Computed values

Formula & Symmetry & Functional & Result \\
\hline
TiIr2Zn & Fm-3m, no. 225 & r²SCAN & interband ε2 (3 eV) 32; interband ε2 (5 eV) 12 \\
TiIr6Al5 & Immm, no. 71 & r²SCAN & interband ε2 (3 eV) 16; interband ε2 (5 eV) 10 \\
B11 TiAg & P4/nmm, no. 129 & r²SCAN & interband ε2 (0.5 eV) 16; interband ε2 (0.75 eV) 22; interband ε2 (1 eV) 30; interband ε2 (1.25 eV) 36; interband ε2 (1.5 eV) 37; interband ε2 (2 eV) 29 \\
Ta3VMo4 & P4/mmm & r²SCAN & interband ε2 (0.5 eV) 51; interband ε2 (0.75 eV) 32; interband ε2 (1 eV) 29; interband ε2 (1.25 eV) 28; interband ε2 (1.5 eV) 24; interband ε2 (2 eV) 18 \\
YNi9Si3 & C2/m, no. 12 & r²SCAN & interband ε2 (0.5 eV) 106; interband ε2 (0.75 eV) 67; interband ε2 (1 eV) 46; interband ε2 (1.25 eV) 34; interband ε2 (1.5 eV) 27; interband ε2 (2 eV) 20 \\
TbCuAs2 & P4/nmm, no. 129 & r²SCAN & interband ε2 (3 eV) 13; interband ε2 (5 eV) 7.8 \\
La4BiSb2As & P2/m, no. 10 & r2SCAN+rVV10 & interband ε2 (3 eV) 11; interband ε2 (5 eV) 10 \\
Sr2AgSn6 & Amm2, no. 38 & r²SCAN & interband ε2 (3 eV) 12; interband ε2 (5 eV) 6.0 \\
ordered Sc2Mg0.5Zn0.5Al & R-3m, no. 166 & r²SCAN & interband ε2 (0.5 eV) 29; interband ε2 (0.75 eV) 18; interband ε2 (1 eV) 15; interband ε2 (1.25 eV) 23; interband ε2 (1.5 eV) 33; interband ε2 (2 eV) 23 \\
Sr4RhZn3 & Pmm2, no. 25 & r²SCAN & interband ε2 (0.5 eV) 62; interband ε2 (0.75 eV) 40; interband ε2 (1 eV) 30; interband ε2 (1.25 eV) 18; interband ε2 (1.5 eV) 12; interband ε2 (2 eV) 11 \\
Zr2IrPt5 & Pbam, no. 55 & r²SCAN & interband ε2 (0.5 eV) 25; interband ε2 (0.75 eV) 21; interband ε2 (1 eV) 19; interband ε2 (1.25 eV) 22; interband ε2 (1.5 eV) 32; interband ε2 (2 eV) 25 \\
Ho2RhSi3 & P6_3/mmc, no. 194 & r²SCAN & interband ε2 (3 eV) 14; interband ε2 (5 eV) 9.8 \\